First-principles data

CHfO$_6$Si [P1] (+3% biaxial strain in the (100) plane) was studied in PET-OMat-S+D3(BJ) (machine-learned potential), where its total energy per atom referenced to zero strain equals 15.34 meV atom⁻¹ and its ⟨σ$_∥$⟩ (tension positive) equals 6.377 GPa.

Ba$_4$Bi$_3$NaO [I4/mcm] (+3% uniaxial strain along [001]) was studied in MACE-MPA-0 (machine-learned potential), where its total energy per atom referenced to zero strain equals 3.851 meV atom⁻¹ and its σ$_{uniaxial}$ (tensile > 0) equals 1.168 GPa.

Within PBE+D3(BJ), ordered InTe$_{0.25}$Se$_{0.25}$S$_{0.5}$ [P3m1] (+1% biaxial strain in the (0001) plane) is found to have a total energy per atom referenced to zero strain of 1.244 meV atom⁻¹ and a ⟨σ$_∥$⟩ (tension positive) of 0.678 GPa.

Within GGA-PBEsol, S$_4$SnTi [Imma] (-4.5% biaxial strain in the (001) plane) is found to have a total energy per atom referenced to zero strain of 23.56 meV atom⁻¹ and a ⟨σ$_∥$⟩ (tension positive) of -4.233 GPa.

Li6O2ClBr [P4/mmm] (+2% biaxial strain in the (001) plane, other dimensions held) was studied in MACE-MPA-0 (machine-learned potential), where its total energy per atom referenced to zero strain equals 3.918 meV atom⁻¹ and its ⟨σ$_∥$⟩ (tension positive) equals 2.378 GPa.

ordered Sn$_{0.5}$Ge$_{0.5}$O$_2$ [Cmmm] (-1.5% uniaxial strain along [001]) was studied in rigid-ion Morse (force field), where its total energy per atom referenced to zero strain equals 2.869 meV atom⁻¹ and its σ$_{uniaxial}$ (tensile > 0) equals -5.809 GPa.

AuCrTe$_2$ [P$\bar{3}$m1] (+2% biaxial strain in the (11-20) plane) was studied in PET-OMat-S (machine-learned potential), where its total energy per atom referenced to zero strain equals 4.088 meV atom⁻¹ and its ⟨σ$_∥$⟩ (tension positive) equals 1.368 GPa.

Within PET-OMAD-S (machine-learned potential), Cu$_2$PS$_2$Sc [I4/mmm] (-1% uniaxial strain along [100]) is found to have a total energy per atom referenced to zero strain of 0.541 meV atom⁻¹ and a σ$_{uniaxial}$ (tensile > 0) of -0.960 GPa.

Within GGA-PBEsol, Cs$_2$CuNbSe$_4$ [Fddd] (+4.5% uniaxial strain along [001], other dimensions held) is found to have a total energy per atom referenced to zero strain of 3.777 meV atom⁻¹ and a σ$_{uniaxial}$ (tensile > 0) of 0.839 GPa.

Within PET-MAD-S 1.6+D3(BJ) (machine-learned potential), 2H-SSeW [P6$_3$mc] (+3% shear strain between [1-100] and [11-20]) is found to have a total energy per atom referenced to zero strain of 4.760 meV atom⁻¹ and a τ of 2.625 GPa.

Within PET-OMat-S (machine-learned potential), FeMgO$_2$ [R$\bar{3}$m] (-0.8% biaxial strain in the (0001) plane) is found to have a total energy per atom referenced to zero strain of 1.156 meV atom⁻¹ and a ⟨σ$_∥$⟩ (tension positive) of -2.304 GPa.

Within GGA-PBE, La$_2$SSe$_2$ [P$\bar{6}$m2] (-1.2% biaxial strain in the (10-10) plane) is found to have a total energy per atom referenced to zero strain of 2.149 meV atom⁻¹ and a ⟨σ$_∥$⟩ (tension positive) of -0.809 GPa.

Within GFN1-xTB (tight binding), Bi$_3$SbTe$_6$ [R3m] (-1.5% biaxial strain in the (0001) plane) is found to have a total energy per atom referenced to zero strain of 2.512 meV atom⁻¹ and a ⟨σ$_∥$⟩ (tension positive) of -0.900 GPa.

Ba2SnTiO6 [Fm-3m] (-2% biaxial strain in the (001) plane) was studied in GGA-PBE, where its total energy per atom referenced to zero strain equals 11.07 meV atom⁻¹ and its ⟨σ$_∥$⟩ (tension positive) equals -6.448 GPa.

SnGe6Pb [P3m1] (+2.25% biaxial strain in the (0001) plane) was studied in LDA (remark: doubtful), where its total energy per atom referenced to zero strain equals 9.405 meV atom⁻¹.

In$_2$Se$_4$Zn [I$\bar{4}$] (+2% biaxial strain in the (001) plane) was studied in GGA-PBE, where its total energy per atom referenced to zero strain equals 2.980 meV atom⁻¹ and its ⟨σ$_∥$⟩ (tension positive) equals 0.822 GPa.

In$_4$N$_5$Y [I4/m] (+0.75% biaxial strain in the (001) plane) was studied in GFN1-xTB (tight binding) (remark: doubtful: the cell isn't fully relaxed), where its total energy per atom referenced to zero strain equals 4.852 meV atom⁻¹ and its ⟨σ$_∥$⟩ (tension positive) equals 13.32 GPa.

F$_2$STa [P4/mmm] (+1% biaxial strain in the (001) plane) was studied in PET-MAD-S 1.6 (machine-learned potential), where its total energy per atom referenced to zero strain equals 3.161 meV atom⁻¹ and its ⟨σ$_∥$⟩ (tension positive) equals 2.566 GPa.

ordered CsCl$_{0.5}$Br$_{0.5}$ [P4/mmm] (+1.2% biaxial strain in the (001) plane) was studied in PBE+D3(BJ), where its total energy per atom referenced to zero strain equals 1.059 meV atom⁻¹ and its ⟨σ$_∥$⟩ (tension positive) equals 0.420 GPa.

Si-III (+1% biaxial strain in the (001) plane) was studied in PET-OMAD-S (machine-learned potential), where its total energy per atom referenced to zero strain equals 1.919 meV atom⁻¹ and its ⟨σ$_∥$⟩ (tension positive) equals 1.654 GPa.

cubic AlLaO$_3$ (-1.5% biaxial strain in the (001) plane) was studied in GGA-PBEsol, where its total energy per atom referenced to zero strain equals 6.612 meV atom⁻¹ and its ⟨σ$_∥$⟩ (tension positive) equals -6.483 GPa.

Li$_2$O$_6$WZr [R3] (-1.5% biaxial strain in the (0001) plane) was studied in MACE-MPA-0 (machine-learned potential), where its total energy per atom referenced to zero strain equals 3.429 meV atom⁻¹ and its ⟨σ$_∥$⟩ (tension positive) equals -3.288 GPa.

Ge$_2$O$_8$SiZr [C2] (+3% biaxial strain in the (001) plane, other dimensions held) was studied in GGA-PBEsol, where its total energy per atom referenced to zero strain equals 1.126 meV atom⁻¹ and its ⟨σ$_∥$⟩ (tension positive) equals 0.675 GPa.

Cd$_2$Cl$_7$K$_3$ [I4/mmm] (-0.75% biaxial strain in the (100) plane) was studied in MACE-MPA-0 (machine-learned potential), where its total energy per atom referenced to zero strain equals 0.471 meV atom⁻¹ and its ⟨σ$_∥$⟩ (tension positive) equals -0.337 GPa.

Within PET-OMat-S (machine-learned potential), HfZrMo4N6 [P3m1] (+1.6% biaxial strain in the (0001) plane, other dimensions held) is found to have a total energy per atom referenced to zero strain of 9.533 meV atom⁻¹ and a ⟨σ$_∥$⟩ (tension positive) of 8.550 GPa.

Within GGA-PBEsol, Ag$_2$HgO$_4$Si [Pc] (+1.6% uniaxial strain along [010], other dimensions held) is found to have a total energy per atom referenced to zero strain of 1.240 meV atom⁻¹ and a σ$_{uniaxial}$ (tensile > 0) of 2.175 GPa.

Within GGA-PBEsol, rock-salt NSc [Fm$\bar{3}$m] (+3% biaxial strain in the (001) plane) is found to have a total energy per atom referenced to zero strain of 26.30 meV atom⁻¹ and a ⟨σ$_∥$⟩ (tension positive) of 11.88 GPa.

Within PET-OMat-S (machine-learned potential), FePd [P6$_3$/mmc] (+3.6% shear strain between [1-100] and [0001]) is found to have a total energy per atom referenced to zero strain of 3.695 meV atom⁻¹ and a τ of 2.337 GPa.

AlGaP2 [P-4m2] (-2% biaxial strain in the (001) plane) was studied in PET-OMat-S (machine-learned potential), where its total energy per atom referenced to zero strain equals 6.985 meV atom⁻¹ and its ⟨σ$_∥$⟩ (tension positive) equals -2.725 GPa.

BiBrIn$_2$ [Imm2] (+2.25% biaxial strain in the (001) plane, other dimensions held) was studied in PET-OMat-S (machine-learned potential) (remark: doubtful: it relaxed to a cell whose proportions differ from the given one's by over 8%), where its total energy per atom referenced to zero strain equals 7.226 meV atom⁻¹ and its ⟨σ$_∥$⟩ (tension positive) equals 1.504 GPa.

ordered Hg$_{0.5}$Zn$_{0.5}$S [P6$_3$mc] (+0.75% uniaxial strain along [1-100]) was studied in PET-OMAD-S+D3(BJ) (machine-learned potential), where its total energy per atom referenced to zero strain equals 0.221 meV atom⁻¹ and its σ$_{uniaxial}$ (tensile > 0) equals 0.442 GPa.

cubic OSZr (+2.25% biaxial strain in the (001) plane, other dimensions held) was studied in GGA-PBEsol (remark: doubtful), where its total energy per atom referenced to zero strain equals 14.08 meV atom⁻¹.